We ran DFT-PBE on orthorhombic Cu₆InBi (Pmm2, #25) (+3% isotropic strain within the (001) plane) (remark: doubtful) and found that its largest Cu–ligand distance in the first coordination shell is 3.291 Å.
When monoclinic In₃Cu₅O₄ (Cm, #8) (external pressure of 5 GPa) is calculated with DFT (r2SCAN), the largest Cu–ligand distance in the first coordination shell is 1.870 Å and the ΔV/V is -5.784 %.
When monoclinic Cu₂In₂S₃Se (C2, #5) (-1% isotropic strain within the (001) plane) is calculated with DFT-PBEsol, the largest Cu–ligand distance in the first coordination shell is 2.425 Å and the perpendicular strain ε_⊥ along the (001) normal is 1.166 %.
When Ru2CuNi (Pmmm) (+1.5% biaxial strain in the (001) plane) is calculated with DFT-PBEsol, the largest Cu–ligand distance in the first coordination shell is 2.622 Å and the perpendicular strain ε_⊥ along the (001) normal is -1.964 %.
We ran DFT (r2SCAN) on monoclinic Pt₂CuAl₅ (Pm, #6) (+1.5% isotropic strain within the (010) plane) and found that its largest Cu–ligand distance in the first coordination shell is 2.935 Å and its perpendicular strain ε_⊥ along the (010) normal is -2.783 %.
When orthorhombic Ag₃Cu₃Sn₂ (Amm2, #38) (+2% isotropic strain within the (010) plane) is calculated with DFT-PBE, the largest Cu–ligand distance in the first coordination shell is 3.223 Å and the perpendicular strain ε_⊥ along the (010) normal is -2.378 %.
When orthorhombic AgCuAl (Imm2, #44) is calculated with DFT-PBE, the largest Cu–ligand distance in the first coordination shell is 3.199 Å.
When Cu7Zn (P2/m) (-0.8% biaxial strain in the (001) plane) is calculated with DFT-PBE, the largest Cu–ligand distance in the first coordination shell is 2.611 Å and the perpendicular strain ε_⊥ along the (001) normal is 0.570 %.
When CuCrTiS4 (Imma) (+1% biaxial strain in the (100) plane) is calculated with DFT (r2SCAN), the largest Cu–ligand distance in the first coordination shell is 2.274 Å.
When monoclinic VCuBr₂F (P2/m, #10) (external pressure of 5 GPa) is calculated with DFT (r2SCAN), the largest Cu–ligand distance in the first coordination shell is 2.507 Å and the ΔV/V is -8.542 %.
When AgCu2Sn (Amm2) (-0.75% biaxial strain in the (100) plane) is calculated with DFT-PBEsol, the largest Cu–ligand distance in the first coordination shell is 3.007 Å.
We ran DFT (r2SCAN) on Ag2Cu3InSn2 (Pm) (+1% biaxial strain in the (100) plane) and found that its largest Cu–ligand distance in the first coordination shell is 2.961 Å and its perpendicular strain ε_⊥ along the (100) normal is -0.969 %.
We ran DFT (r2SCAN) on orthorhombic AgCu₂Al₃ (Fmm2, #42) and found that its largest Cu–ligand distance in the first coordination shell is 2.726 Å.
We ran DFT-PBEsol on monoclinic CuIn₄ (C2/m, #12) (external pressure of 1.5 GPa) and found that its largest Cu–ligand distance in the first coordination shell is 2.695 Å and its ΔV/V is -2.746 %.
When orthorhombic CoNi₂Cu₃ (Pmmm, #47) (-3% [010] uniaxial strain) is calculated with DFT-PBE, the largest Cu–ligand distance in the first coordination shell is 2.652 Å and the avg. transverse strain ε_T is 1.295 %.
When orthorhombic RuCuAl₂ (Cmme, #67) is calculated with DFT (r2SCAN), the largest Cu–ligand distance in the first coordination shell is 2.884 Å.
We ran DFT-PBEsol on orthorhombic AuCuSn₂ (Imm2, #44) and found that its largest Cu–ligand distance in the first coordination shell is 2.836 Å.
We ran DFT-PBEsol on MnCu3 (Cmmm) (remark: not the ground state) and found that its largest Cu–ligand distance in the first coordination shell is 2.585 Å.
We ran DFT (r2SCAN) on monoclinic Ag₅CuSn₂ (Pm, #6) (-1% [010] uniaxial strain) and found that its largest Cu–ligand distance in the first coordination shell is 3.116 Å and its avg. transverse strain ε_T is 0.402 %.
We ran DFT-PBEsol on CuGaPCl (I212121) (+2% biaxial strain in the (100) plane) and found that its largest Cu–ligand distance in the first coordination shell is 2.203 Å and its perpendicular strain ε_⊥ along the (100) normal is -1.802 %.
When orthorhombic Ag₃Cu₂NiSn₂ (Amm2, #38) (-1.5% isotropic strain within the (010) plane) is calculated with DFT-PBEsol, the largest Cu–ligand distance in the first coordination shell is 3.158 Å and the perpendicular strain ε_⊥ along the (010) normal is 2.205 %.
We ran DFT-PBE on enargite Cu₃AsS₄ (-0.5% isotropic strain within the (001) plane) and found that its largest Cu–ligand distance in the first coordination shell is 2.323 Å and its perpendicular strain ε_⊥ along the (001) normal is 0.278 %.
When orthorhombic LuCu₆Al₆ (Immm, #71) (+0.8% isotropic strain within the (001) plane) is calculated with DFT-PBE, the largest Cu–ligand distance in the first coordination shell is 2.745 Å and the perpendicular strain ε_⊥ along the (001) normal is -0.429 %.
We ran DFT-PBE on monoclinic Au₇Cu₃ (C2, #5) (+1.5% isotropic strain within the (100) plane) (remark: doubtful) and found that its largest Cu–ligand distance in the first coordination shell is 3.004 Å.